1. In3AsSe3 [Cm], (310) surface: r2SCAN+rVV10 surface energy 0.6 J/m2
2. Cs4BiSb3 [P21], (001) surface: r2SCAN surface energy 0.1 J/m2
3. G-phase MnAl<sub>12</sub> (211) surface: r2SCAN surface energy 1.2 J/m2
4. Nb4NiGe [I422], (110) surface, no spin: r2SCAN surface energy 2.6 J/m2
5. LiCu2Si3P3S3 [P31m], (10-10) surface: r2SCAN surface energy 0.6 J/m2
6. YTiTaO<sub>6</sub> (yttrium titanium tantalum oxide) [P2/m], (11-1) surface plane: r2SCAN surface energy 0.9 J/m2
7. Lu<sub>2</sub>Ni<sub>2</sub>O<sub>7</sub> (211) surface [Fd-3m], no spin: r2SCAN+U (remark: may be polar) surface energy 2.3 J/m2
8. SrCa<sub>6</sub>Pd<sub>3</sub>O<sub>12</sub> (010) surface [P2/c]: r2SCAN surface energy 1.1 J/m2
9. CaInSn<sub>2</sub> (111) surface [P4/mmm]: r2SCAN surface energy 0.5 J/m2
10. Hf2N [R-3m], (10-17) surface: r2SCAN+rVV10 surface energy 2.3 J/m2
11. Rb<sub>6</sub>Bi<sub>2</sub>O (11-20) surface [R-3]: r2SCAN surface energy 0.2 J/m2
12. ScWC<sub>2</sub> (10-14) surface [R-3m]: r2SCAN surface energy 1.3 J/m2
13. orthorhombic CaGe<sub>2</sub>O<sub>5</sub> (100) surface: r2SCAN surface energy 1.2 J/m2
14. GdMnNiCu<sub>3</sub> (011) surface [Amm2]: r2SCAN surface energy 1.5 J/m2
15. Li<sub>4</sub>Pd<sub>2</sub>GeTe (112) surface [P-4m2]: r2SCAN+rVV10 surface energy 0.9 J/m2
16. K<sub>4</sub>ZnSeS<sub>2</sub> (011) surface [P2<sub>1</sub>/c]: r2SCAN surface energy 0.2 J/m2